Computed values

Calculations on Ti(CH3)2Cp2 adsorbed on Si-terminated C49-TiSi2(021) (axes a < c < b) with r²SCAN+rVV10//rev-vdW-DF2 (remark: the same calculation in rev-vdW-DF2 missed its lab check on binding energies) yield a free energy of adsorption with harmonic vibrational contributions at 200 °C and 10 Pa of 0.01 eV, a free energy of adsorption with harmonic vibrational contributions at 300 °C and 10 Pa of 0.30 eV and a free energy of adsorption with harmonic vibrational contributions at 400 °C and 10 Pa of 0.58 eV.
Calculations on Hf0.5Zr0.5O2 (Pca2₁) doped with Ti at 25% of the cation sublattice (cell and ions relaxed to zero stress, single Hf12Zr12Ti8O64 SQS cell) with GGA-PBEsol (remark: not checked against measurements) yield a unit-cell dimension a of 5.206 Å, a cell parameter b of 4.951 Å and a c-axis lattice constant of 4.995 Å.
Calculations on an O atom (neighbours Zn at 1.89 Å (which has 4 O), Zn at 1.90 Å (4 O), In at 2.06 Å (5 O); 2.43 Å from the defect) at interstitial H (charge 0; as H on metal; nearest metals Zn at 1.8 Å, In at 2.1 Å, In at 2.7 Å, Ga at 3.2 Å and In at 3.5 Å) in melt-quenched amorphous InGaZnO4 (quench rate 270 K/ps) with HSE06 on r²SCAN geometries (remark: a learned potential made the glass; the structure isn't a minimum in HSE06; this form is never the stable one in HSE06) yield an isotropic ¹⁷O hyperfine constant a_iso of -26.8 MHz, a smallest-magnitude principal value of the ¹⁷O hyperfine tensor of -2.8 MHz, a ¹⁷O hyperfine coupling Ayy (intermediate-magnitude principal value) of -3.0 MHz and a ¹⁷O HFC tensor principal value of greatest magnitude of -74.5 MHz.
With B2GP-PLYP-D3(BJ)//ωB97X-D3(BJ), we obtain for the gas-phase dissociative electron attachment e⁻ + Cu(NEt2) → Cu⁻ + NEt2 (remark: not checked against measurements) a thermochemical threshold Eth(0 K) of 0.97 eV.
Calculations on the reaction O(surface) + 2 HF(g) → 2 F(surface) + H2O(g) on rearranged surface-fluorinated m-HfO2(-111) slab bearing F, with a further 2 F substituted for each of 1.5 O atoms per nm² (surface area of 1.31 nm² per cell) with RPBE//r²SCAN+rVV10 (remark: not checked against measurements; a rebuilt layer, which a real surface needn't reach) yield a cumulative average reaction energy up to this coverage, starting from zero of -1.21 eV and a mean reaction energy between 0.8 nm⁻² and this coverage of -1.34 eV.
Calculations on In2O3:Cl (Ia-3, [Cl] = 9.5×10²⁰ cm⁻³, 2.08% of O sites) (periodically repeated neutral dopants, lattice constants fixed at the undoped r2SCAN values, no SOC) with r²SCAN (remark: the same calculation in HSE06 missed its lab check) yield a computed doping-induced band gap change between the host-like band edges of 0.017 eV.
Calculations on pseudomorphic Pd/Rh(110) with rev-vdW-DF2 (remark: the same calculation in r2SCAN+rVV10 missed its lab check on wetting) yield an energy cost per film atom of growing monolayer 1 from strain-free bulk metal (negative when wetting is favoured) of -0.37 eV, an incremental formation energy per atom of layer 2 vs. unstrained bulk metal of -0.08 eV, an incremental formation energy per atom of layer 3 vs. unstrained bulk metal of 0.05 eV, an energy per unit area to cover the bare substrate with one monolayer taken from the bulk metal of -0.58 J/m2, an energy released per atom on forming the first monolayer from free gas-phase atoms (positive if exothermic) of 4.40 eV and an energy of the substrate-capped first monolayer relative to the uncapped overlayer, per film atom of 0.60 eV.
Calculations on one NO molecule in densified amorphous SiO2 with rev-vdW-DF2 on r²SCAN+rVV10 geometries (remark: not checked against measurements; the glass is a bond-switching model; the search can miss sites where the gas takes an electron or reacts) yield a median over 5 cells of the minimum solution energy (relative to the free gas, negative if bound) of -0.09 eV.
With r²SCAN-D4//ωB97X-D3(BJ), we obtain for the gas-phase ion-pair formation e⁻ + Si(CH2SiMe3)F3 → SiF3⁻ + CH2SiMe3⁺ (rearranged) + e⁻ (remark: not checked against measurements) a thermochemical threshold Eth(0 K) of 8.51 eV.
Calculations on o-ZrO2:Si (Pca2₁, 6.25% of cations) with the dopants filling successive neighbouring cation planes stacked along [010] (fully relaxed Zr30Si2O64 supercell) with r²SCAN yield a mean static dielectric constant at fixed strain of 29.7, a long-axis (a) static dielectric constant, strain-clamped of 21.3, a b-axis static k value at fixed strain of 31.0 and a low-frequency dielectric constant along [001], the polar axis, at constant strain of 36.7.
With r²SCAN+rVV10, we obtain for the reaction CHO2* → CHO* + O* at a full inhibitor layer of HCOOH (bound by HCOOH → CHO2* + ½ H2; 7.2 per nm²) on clean (110) surface of molybdenum (A = 1.54 nm² per cell) (remark: this method missed its lab check on layers' densities and losses; the products may lie far above their lowest places) a ΔE_rxn (adsorbed products) of 1.60 eV.
Calculations on a pair of neutral Mg and V atoms in vacuum (lowest electronic state found, classical scattering, repulsive part of the potential, vs. center-of-mass energy) with scalar-relativistic LDA (remark: not checked against measurements) yield a diffusion cross section at 100 eV of 2.99 Å², a diffusion cross section at 300 eV of 1.62 Å², a diffusion cross section at 1000 eV of 0.725 Å² and a diffusion cross section at 3000 eV of 0.326 Å².
With r²SCAN+rVV10, we obtain for polar orthorhombic (Pca21) Hf0.5Zr0.5O2 with Ge on 6.25% of the cation sites ((001) film at -2% biaxial strain, one quasi-random Hf15Zr15Ge2O64 cell, uniform polarization reversal with the polar and spacer layers swapping roles) (remark: not checked against measurements) a transition-state energy for polarization switching, relative to the initial polar state of 41.1 meV per formula unit, a relative energy of the reversed state (initial state = 0, dopants not redistributed) of 0.6 meV per formula unit and a switched charge density along c divided by two (Ps) of 52.1 μC/cm2.
Calculations on PCl3 on an initially clean (010) face of NiSi, orthorhombic Pnma cell, shortest axis b (coverage 0.89 per nm², reacted: split into PCl2 (on Ni and Si) and Cl (on Si), 1 P-Cl bond opened) with r²SCAN+rVV10 (remark: not checked against measurements; the thin slab distorts; the surface is metastable, as it has a lower form; other products may be lower) yield a reactive adsorption energy E_ads vs. gas-phase adsorbate (more negative = stronger binding) of -3.32 eV.
Calculations on interstitial B in Ni3Al in Pm-3m (under 1 bar each of B2H6 and H2, if no compound forms) with RPBE on rescaled r²SCAN geometries (remark: not checked against measurements; run without spin, though r2SCAN would give the crystal moments; beyond the dilute limit, so only a formal value) yield a log10 of the boron solubility (atoms per host atom) at 100 °C of 16.5, a log10 of the boron solubility (atoms per host atom) at 400 °C of 11.1 and a log10 of the boron solubility (atoms per host atom) at 800 °C of 8.7.
Calculations on CH3C(CH2)CH3 adsorbed on Cu(111) with rev-vdW-DF2 yield a maximum C-C bond length within the adsorbate of 1.50 Å.